Calculated properties

PBEsol on r2SCAN+rVV10 geometries run on a free-standing (112) film of 3 cation layers cut from tetragonal (P42/nmc) Hf0.5Zr0.5O2, indexed on a 3.6 × 3.6 × 5.2 Å cell, Hf and Zr in alternate planes, bare, held to its symmetry (remark: not checked against measurements) finished: energy of the crystal that it was cut from relative to the bulk monoclinic (P21/c) phase = 106.6 meV per cation
HSE06 on r2SCAN+rVV10 geometries run on vacuum-separated ZrO2 (101) slab containing 5 cation planes and constructed from the non-centrosymmetric orthorhombic structure (space group Pca2_1), polar axis along c, clean surfaces, labeled by the as-cut polarization (remark: not checked against measurements) finished: energy of the crystal that it was cut from relative to the bulk monoclinic (P21/c) phase = 62.7 meV per cation
PBEsol on r2SCAN+rVV10 geometries run on a free-standing (110) film of 6 cation layers cut from tetragonal (P42/nmc) HfO2, indexed on a 3.6 × 3.6 × 5.2 Å cell, with 2 × (O replaced by NH) on each face per 26 Å² cell (remark: not checked against measurements) finished: energy of the crystal that it was cut from relative to the bulk monoclinic (P21/c) phase = 134.8 meV per cation